Computed values

* HfAgCuIn, (110) film, about 14 Å thick, with Li for the outermost Ag: GGA-PBEsol mean distance to the nearest neighbour 2.750 Å, height between the outermost atoms 13.38 Å, distance from a replaced site to the nearest atom of the rest of the film 2.804 Å
* Ta4Ru (I4/m), (110) surface, 15.3 Å film: r²SCAN mean distance to the nearest neighbour 2.734 Å, distance between the film's outermost nuclei 13.99 Å, shortest distance between two atoms 2.616 Å
* Ag$_{3}$Pt$_{2}$ (I4/mmm), (0 0 1)-oriented surface, 10.3 Å thick film: r²SCAN mean distance to the nearest neighbour 2.798 Å, distance between the film's outermost nuclei 8.236 Å, shortest distance between two atoms 2.798 Å
* B$_{2}$Ta$_{3}$, (101)-oriented film, around 9 angstroms thick, outermost tantalum swapped out for niobium: GGA-PBEsol mean distance to the nearest neighbour 2.175 Å, height between the outermost atoms 7.911 Å, distance from a replaced site to the nearest atom of the rest of the film 2.300 Å
* FeS$_{2}$Tl (C2/m), (1 0 0)-oriented surface, 15.1 Å thick film: r²SCAN (remark: not the ground state; doubtful) mean distance to the nearest neighbour 2.328 Å, distance between the film's outermost nuclei 13.92 Å, shortest distance between two atoms 2.099 Å
* MoSi2-type AlAu$_{2}$, (1 0 0)-oriented surface, 6.7 Å thick film: r²SCAN mean distance to the nearest neighbour 2.613 Å, distance between the film's outermost nuclei 4.897 Å, shortest distance between two atoms 2.599 Å
* Pt$_{12}$W (Im$\bar{3}$), (0 0 1)-oriented surface, 7.4 Å thick film: r²SCAN mean distance to the nearest neighbour 2.606 Å, distance between the film's outermost nuclei 6.062 Å, shortest distance between two atoms 2.572 Å
* MoTiV$_{2}$ (Fm$\bar{3}$m), (1 1 0)-oriented surface, 6.5 Å thick film: r²SCAN mean distance to the nearest neighbour 2.575 Å, distance between the film's outermost nuclei 4.516 Å, shortest distance between two atoms 2.541 Å
* O$_{3}$PdRa$_{2}$ (Immm), (0 1 0)-oriented surface, 8.2 Å thick film: r²SCAN mean distance to the nearest neighbour 2.256 Å, distance between the film's outermost nuclei 6.710 Å, shortest distance between two atoms 1.992 Å
* Mg$_{2}$Pd (I4/mcm), (1 0 1)-oriented surface, 6.3 Å thick film: r²SCAN mean distance to the nearest neighbour 2.638 Å, distance between the film's outermost nuclei 4.689 Å, shortest distance between two atoms 2.599 Å
* FN$_{5}$Y$_{6}$ (C2/m), (0 1 0)-oriented surface, 10.3 Å thick film: r²SCAN mean distance to the nearest neighbour 2.302 Å, distance between the film's outermost nuclei 9.150 Å, shortest distance between two atoms 2.215 Å
* AuCuGa$_{2}$La (P4/nmm), (1 1 0)-oriented surface, 4.3 Å thick film: r²SCAN mean distance to the nearest neighbour 2.602 Å, distance between the film's outermost nuclei 2.651 Å, shortest distance between two atoms 2.451 Å
* Al$_{2}$Pt$_{8}$Rh (C2/m), (0 0 1)-oriented surface, 11.8 Å thick film: r²SCAN mean distance to the nearest neighbour 2.604 Å, distance between the film's outermost nuclei 11.05 Å, shortest distance between two atoms 2.501 Å
* Y2Rh2Zn (C2/c), (100) surface, 9.5 Å film: r²SCAN mean distance to the nearest neighbour 2.622 Å, distance between the film's outermost nuclei 7.699 Å, shortest distance between two atoms 2.528 Å
* BGeNaO$_{4}$ (I$\bar{4}$), (1 0 0)-oriented surface, 9.6 Å thick film: HSE mean distance to the nearest neighbour 1.603 Å, distance between the film's outermost nuclei 9.233 Å, shortest distance between two atoms 1.281 Å
* PtV$_{11}$ (Immm), (0 0 1)-oriented surface, 12.4 Å thick film: r²SCAN mean distance to the nearest neighbour 2.495 Å, distance between the film's outermost nuclei 10.38 Å, shortest distance between two atoms 2.421 Å
* Ca3AuSn3Ge2 (P-62m), (10-10) surface, 13.0 Å film: r²SCAN mean distance to the nearest neighbour 2.896 Å, distance between the film's outermost nuclei 11.44 Å, shortest distance between two atoms 2.771 Å
* PuRu (Pm-3m), (110) surface, 7.0 Å film: GGA-PBEsol (remark: doubtful) mean distance to the nearest neighbour 2.745 Å, distance between the film's outermost nuclei 4.950 Å, shortest distance between two atoms 2.585 Å
* ordered Mg$_{0.5}$Cd$_{0.5}$S (Cm), (0 1 0)-oriented surface, 4.1 Å thick film: HSE mean distance to the nearest neighbour 2.387 Å, distance between the film's outermost nuclei 2.498 Å, shortest distance between two atoms 2.359 Å
* Au$_{4}$In (I4/m), (1 0 0)-oriented surface, 13.2 Å thick film: r²SCAN mean distance to the nearest neighbour 2.797 Å, distance between the film's outermost nuclei 11.65 Å, shortest distance between two atoms 2.735 Å
* GaMoTa$_{2}$ (P4/mmm), (1 1 0)-oriented surface, 9.4 Å thick film: r²SCAN mean distance to the nearest neighbour 2.695 Å, distance between the film's outermost nuclei 7.841 Å, shortest distance between two atoms 2.660 Å
* YMn2Si (R3m), (11-20) surface, 9.6 Å film: GGA-PBEsol (remark: doubtful) mean distance to the nearest neighbour 2.407 Å, distance between the film's outermost nuclei 8.001 Å, shortest distance between two atoms 2.163 Å
* CoGe$_{3}$Ti$_{4}$ (I4/mcm), (1 0 1)-oriented surface, 11.0 Å thick film: r²SCAN mean distance to the nearest neighbour 2.495 Å, distance between the film's outermost nuclei 9.752 Å, shortest distance between two atoms 2.317 Å
* TiZn$_{6}$ (R$\bar{3}$m), (0001)-oriented surface, 13.8 Å thick film: r²SCAN mean distance to the nearest neighbour 2.495 Å, distance between the film's outermost nuclei 12.04 Å, shortest distance between two atoms 2.427 Å
* hexagonal Cl$_{3}$CsV (P6$_{3}$/mmc), (11$\bar{2}$0)-oriented surface, 10.8 Å thick film: HSE (remark: not the ground state) mean distance to the nearest neighbour 2.683 Å, distance between the film's outermost nuclei 10.57 Å, shortest distance between two atoms 2.456 Å
* GdInPt$_{2}$ (P6$_{3}$/mmc), (10$\bar{1}$0)-oriented surface, 7.9 Å thick film: GGA-PBEsol mean distance to the nearest neighbour 2.713 Å, distance between the film's outermost nuclei 6.178 Å, shortest distance between two atoms 2.630 Å
* Al$_{6}$CoRh$_{2}$Ru$_{3}$ (Immm), (0 0 1)-oriented surface, 18.8 Å thick film: r²SCAN mean distance to the nearest neighbour 2.526 Å, distance between the film's outermost nuclei 16.64 Å, shortest distance between two atoms 2.493 Å
* RbCaCl3 (P4/mbm), (100) surface, 11.0 Å film: HSE mean distance to the nearest neighbour 2.806 Å, distance between the film's outermost nuclei 10.26 Å, shortest distance between two atoms 2.593 Å
* C$_{5}$Ta$_{4}$W (C2/m), (1 0 0)-oriented surface, 13.5 Å thick film: r²SCAN mean distance to the nearest neighbour 2.121 Å, distance between the film's outermost nuclei 12.35 Å, shortest distance between two atoms 1.997 Å
* W4Mo4Cr (Fmmm), (001) surface, 13.2 Å film: r²SCAN mean distance to the nearest neighbour 2.635 Å, distance between the film's outermost nuclei 10.89 Å, shortest distance between two atoms 2.579 Å
* Al$_{4}$Ru$_{5}$W (P4/mmm), (1 0 1)-oriented surface, 11.7 Å thick film: r²SCAN mean distance to the nearest neighbour 2.521 Å, distance between the film's outermost nuclei 10.78 Å, shortest distance between two atoms 2.410 Å
* LaMn$_{2}$NSi (Cmcm), (1 0 0)-oriented surface, 7.6 Å thick film: GGA-PBEsol (remark: not the ground state) mean distance to the nearest neighbour 2.058 Å, distance between the film's outermost nuclei 5.668 Å, shortest distance between two atoms 1.772 Å